SevenNet-0 (machine-learned potential) gives BaSrCo2O6 (space group P4/mmm) (started as P4/mmm) (remark: without LO-TO splitting) an ω_max(Γ) of 367 cm⁻¹.

MACE-MPA-0 (machine-learned potential) gives tetragonal Pt5GeP (space group P4/mmm) (remark: without LO-TO splitting) an ω_max(Γ) of 347 cm⁻¹.